Calculated properties

formula	case	theory	remark	desorption energy of the gaseous product [eV]
fluorinated rutile TiO2(110), with 5.2 terminal F and 5.2 bridging F per nm²	etch step *TiF + *O + HF(g) + H2O(g) → *TiF-F + *O-H + H2O(g) (HF splitting its H-F bond over TiF and O, with H2O as the proton's relay), 1.15 nm² cell	RPBE//r2SCAN+rVV10	not checked against measurements; a better way to the gas may need less; sensitive to the slab's thickness; the product is barely a minimum; the surface is metastable, as it has a lower form	0.17
α-quartz SiO2(0001) with 9.7 geminal silanols per nm²	etch step (*O)2SiF2 + HCl(g) + NH3(g) → (*O)SiClF2 + *OH + NH3(g) (HCl breaking the Si-O back bond, with NH3 as the proton's relay), 1.44 nm² cell	HSE06-D3(BJ)//r2SCAN+rVV10	not checked against measurements; a better way to the gas may need less	0.53
bare SnO$_{2}$ rutile (110)	etch step *OH + *OH → *O + H2O(g) (H2O forming from OH and a neighbouring OH; once the site has reacted with 2 HBr), 1.29 nm² surface cell	RPBE//r2SCAN+rVV10	not checked against measurements; includes a rearrangement after desorption; sensitive to the slab's thickness	0.23
β-ZrF$_{4}$ ($\bar{1}$11) surface	ligand transfer F* + SOCl2 → Cl* + SOFCl, which hands Cl to a top Zr atom (originally bonded to 6 F), 1.80 nm² surface cell	HSE06-D3(BJ)//r2SCAN+rVV10	not checked against measurements; includes a rearrangement after desorption	-0.45
pristine monoclinic HfO$_{2}$($\bar{1}$11)	etch step *OH + *OH → *O + H2O(g) (H2O forming from OH and a neighbouring OH; once the site has reacted with 2 HF), 1.31 nm² surface cell	ωB97M-V//r2SCAN+rVV10	not checked against measurements; a better way to the gas may need less; other bonds change too; the reference surface relaxed to a lower form	1.95